Crystal	Symmetry	Case	Functional	Remark	Result
C<sub>3</sub>Ge<sub>7</sub>Sn<sub>2</sub>	Cm, no. 8	neutral vacant Ge site (VGe) (site 2 of 7), 48-atom supercell	BEEF-vdW	-	density of states within about 0.4 eV of the Fermi level 0.156 states/eV per atom
CdSn<sub>3</sub>Te<sub>4</sub>	P4/mmm, no. 123	-	DFT (LDA)	doubtful	density of states within about 0.4 eV of the Fermi level 0.212 states/eV per atom
1T-Se<sub>2</sub>Ti	-	Fe substituting for Ti (FeTi), 1/9 substitution	rev-vdW-DF2+SOC	-	density of states within about 0.4 eV of the Fermi level 0.432 states/eV per atom; net spin moment of the cell 1.229 μB; largest spin moment on one atom 1.344 μB; largest orbital moment on one atom, in size 0.119 μB
Al<sub>6</sub>CoNi<sub>4</sub>Rh	Pmm2, no. 25	Zn substituting for Ni (ZnNi) (site 4 of 4), 1/8 substitution	DFT (r2SCAN)	-	density of states within about 0.4 eV of the Fermi level 0.379 states/eV per atom; spin polarisation near the Fermi level -5.13 %; net spin moment of the cell 2.163 μB; largest spin moment on one atom 1.002 μB
BLaPdPt<sub>3</sub>	P-31m, no. 162	neutral vacant B site (VB), 36-atom supercell	DFT (r2SCAN)	-	density of states within about 0.4 eV of the Fermi level 0.352 states/eV per atom
HfMo<sub>6</sub>Ta<sub>5</sub>	Immm, no. 71	neutral vacant Ta site (VTa) (site 3 of 3), 24-atom supercell	DFT (PBEsol)	-	density of states within about 0.4 eV of the Fermi level 0.975 states/eV per atom
AuCu3-type Tl<sub>3</sub>Y	Pm-3m, no. 221	neutral vacant Y site (VY), 32-atom supercell	WC	-	density of states within about 0.4 eV of the Fermi level 0.553 states/eV per atom
Ge<sub>2</sub>Ni<sub>3</sub>Zr	P6<sub>3</sub>/mmc, no. 194	-	hybrid DFT (HSE06)	-	density of states within about 0.4 eV of the Fermi level 0.451 states/eV per atom
Heusler Co<sub>2</sub>GeMn	-	Cd substituting for Mn (CdMn), 25% Cd-doped	WC	-	density of states within about 0.4 eV of the Fermi level 0.504 states/eV per atom; spin polarisation near the Fermi level 41.63 %; net spin moment of the cell 15.05 μB; largest spin moment on one atom 2.778 μB
Mg4Bi3	I-43d	Ag substituting for Mg, 12.5% Ag	r2SCAN+SOC	-	density of states within about 0.4 eV of the Fermi level 0.421 states/eV per atom
CuInPdRh	F-43m, no. 216	neutral Rh antisite on the Cu site (RhCu), 32-atom supercell	DFT (LDA)	-	density of states within about 0.4 eV of the Fermi level 0.530 states/eV per atom
ordered Hf<sub>0.2</sub>Zr<sub>0.8</sub>N	I4/mmm, no. 139	-	LAK	-	density of states within about 0.4 eV of the Fermi level 0.311 states/eV per atom
FeN<sub>3</sub>Sr<sub>3</sub>	P6<sub>3</sub>/m, no. 176	Y substituting for Sr (YSr), 1/12 substitution	DFT (r2SCAN)	-	density of states within about 0.4 eV of the Fermi level 0.167 states/eV per atom; spin polarisation near the Fermi level -16.62 %; net spin moment of the cell 0.996 μB; largest spin moment on one atom 2.789 μB
Al<sub>4</sub>NiPtRu<sub>2</sub>	Pmm2, no. 25	-	DFT (LDA)	-	density of states within about 0.4 eV of the Fermi level 0.295 states/eV per atom
B<sub>2</sub>Nb<sub>3</sub>	P4/mbm, no. 127	Mn substituting for Nb (MnNb) (12-fold site), 2.78% Mn-doped	DFT (PBEsol)	-	density of states within about 0.4 eV of the Fermi level 0.327 states/eV per atom
TiNb2Sn	P42/mmc	neutral Ti vacancy, 32-atom cell	DFT (r2SCAN)	doubtful: the average over energy may be far from the value at the Fermi level itself, and can even change the other way	density of states within about 0.4 eV of the Fermi level 1.095 states/eV per atom